Simulation summary

formula	space group	system	theory	result
ZrSn2O6	P-31m, #162	-	r²SCAN	F_vib(50 K) 69 meV/atom; F_vib(100 K) 68 meV/atom; F_vib(200 K) 60 meV/atom; F_vib(298 K) 46 meV/atom; F_vib(600 K) -35 meV/atom; F_vib(1000 K) -196 meV/atom
Ag2SiF6	C2/m, #12	free carriers (electrons)	r2SCAN + spin-orbit coupling	thermoelectric power at 900 K and a carrier density of 1e+18 cm⁻³ -562 uV/K; thermoelectric power at 900 K and a carrier density of 1e+19 cm⁻³ -365 uV/K; thermoelectric power at 900 K and a carrier density of 1e+20 cm⁻³ -179 uV/K